DFT results

Within DFT-r2SCAN, Pd at the fcc Cu Σ13 (431)[1̄11] symmetric tilt boundary (solute concentration at the boundary of 1 atom/0.98 nm²) (remark: only its sign was checked against measurements) is found to have a Δ(2γ_int) per solute atom in the Rice-Wang model, solute at its most stable site on either fracture surface (negative = embrittling) of 0.20 eV and a solute-induced change in work of separation, with the solute at its most stable site on either fracture surface of 0.03 J/m^2.

iridium at the [11̄0] tilt Σ3 (111) symmetric coincidence-site-lattice grain boundary in BCC Mo (solute concentration at the boundary of 1 atom/0.69 nm²) was studied in DFT-r2SCAN (remark: only its sign was checked against measurements), where its Δ(2γ_int) per solute atom in the Rice-Wang model, solute at its most stable site on either fracture surface (negative = embrittling) equals 0.55 eV and its solute-induced change in work of separation, with the solute at its most stable site on either fracture surface equals 0.13 J/m^2.

H at the coincidence interface of Cu(111) with W(110) (one solute atom per 1.11 nm², matched at 10:8 surface cells, rotated by 5.3°, W strained by -0.3% and -2.3%) was studied in DFT-PBEsol (remark: the same calculation in r2SCAN missed its lab check; an idealized interface, with no sites tried inside the W; the conductor would break within itself first), where its change in Griffith work of interfacial separation per solute atom (Rice-Wang, negative if embrittling), solute on the tungsten fracture surface equals -0.82 eV.

Within DFT-r2SCAN, substitutional Ni on the Al site at the Al₃Sc(111)/Ti(0001) coincidence interface (1 solute per 0.87 nm², 1:4 surface unit cell match, twist angle 0°, Ti strain -1.6% and -1.6%) (remark: this method missed its lab check; an idealized interface, with no sites tried inside the Ti; the conductor would break within itself first) is found to have a free-surface minus interface segregation energy per solute atom (Rice-Wang, negative = embrittling), with the solute on the Al₃Sc fracture surface of 0.23 eV and a shift in the work of separation per unit interface area due to segregation, for cleavage leaving the solute on Al₃Sc of 0.04 J/m^2.

Hf at the Rh Σ3 (112)[11̄0] symmetric tilt GB (fcc) (solute concentration at the boundary of 1 atom/0.71 nm²) was studied in DFT-PBEsol (remark: only its sign in r2SCAN was checked against measurements), where its Δ(2γ_int) per solute atom in the Rice-Wang model, solute at its most stable site on either fracture surface (negative = embrittling) equals -0.13 eV.

Within DFT-r2SCAN, Sn segregant at the Ti-terminated Ir(111)/TiN(111) coincidence interface (areal solute density 1/1.02 nm⁻², commensurate 16:13 surface cells, θ = 13.9°, ε(TiN) = 0.8%, 0.8%) (remark: this method missed its lab check; an idealized interface, with no sites tried inside the TiN; the conductor would break within itself first) is found to have a change in Griffith work of interfacial separation per solute atom (Rice-Wang, negative if embrittling), solute on the iridium fracture surface of -1.93 eV and a solute-induced change in work of separation, with the solute on the Ir side after fracture of -0.30 J/m^2.

Within RPBE, silver at the coincidence-lattice interface between Mo(110) and the Si-terminated (111) face of cubic 3C-SiC (areal solute density 1/0.84 nm⁻², commensurate 6:5 surface cells, θ = 19.5°, ε(SiC) = 2.3%, 0.2%) (remark: the same calculation in r2SCAN missed its lab check; an idealized interface, with no sites tried inside the SiC) is found to have a change in Griffith work of interfacial separation per solute atom (Rice-Wang, negative if embrittling), solute on the molybdenum fracture surface of -1.18 eV.

Within RPBE, Co substituting for Ti at the coincidence interface of C54 TiSi2(001) with Ti-terminated TiN(111) (one solute atom per 1.38 nm², matched at 7:19 surface cells, rotated by 4.2°, TiN strained by -3.1% and -3.6%, with a the shortest axis and c the longest) (remark: the same calculation in r2SCAN missed its lab check; an idealized interface, with no sites tried inside the TiN; the host has moments that may be an artifact; the interface was relaxed in a higher electronic state; the fracture surfaces are metastable; the conductor would break within itself first) is found to have a free-surface minus interface segregation energy per solute atom (Rice-Wang, negative = embrittling), with the solute on the TiSi₂ fracture surface of -0.17 eV.

Within r2SCAN+rVV10, Ti at the coincidence interface of Ir(111) with two sheets of graphene (one solute atom per 0.83 nm², matched at 13:16 surface cells, rotated by 13.9°, graphene strained by -0.5% and -0.5%) (remark: the same calculation in r2SCAN missed its lab check; an idealized interface, with no sites tried inside the graphene) is found to have a Rice–Wang ΔW_sep per solute atom (solute on the graphene fracture surface, < 0 if embrittling) of 6.76 eV and a change in the ideal work of separation per unit area, solute on the graphene side of the fracture of 1.31 J/m^2.

aluminum at the coincidence interface joining Ru(0001) to a graphene bilayer (1 solute per 0.82 nm², 13:16 surface-cell coincidence, twist 13.9°, graphene strain -1% and -1%) was studied in RPBE+D4 (remark: the same calculation in r2SCAN missed its lab check; an idealized interface, with no sites tried inside the graphene; its dispersion energy is unsure; its electronic state is unsure), where its Rice–Wang ΔW_sep per solute atom (solute on the graphene fracture surface, < 0 if embrittling) equals 4.41 eV.

Within RPBE, interstitial N at the coincidence interface of Si-terminated CoSi2(111) with Ta-terminated WC-type TaN(0001) (one solute atom per 0.86 nm², matched at 7:12 surface cells, rotated by 10.9°, TaN strained by -2.2% and -2.2%) (remark: the same calculation in r2SCAN missed its lab check; an idealized interface, with no sites tried inside the TaN; the conductor would break within itself first) is found to have a free-surface minus interface segregation energy per solute atom (Rice-Wang, negative = embrittling), with the solute on the CoSi₂ fracture surface of 0.76 eV.

Within DFT-r2SCAN, Ir(Ge) Σ11 (113)/[11̄0] symmetric tilt grain boundary, fcc Ir host with Ge at the boundary (solute concentration at the boundary of 1 atom/0.86 nm²) (remark: only its sign was checked against measurements) is found to have a Δ(2γ_int) per solute atom in the Rice-Wang model, solute at its most stable site on either fracture surface (negative = embrittling) of -2.11 eV and a solute-induced change in work of separation, with the solute at its most stable site on either fracture surface of -0.39 J/m^2.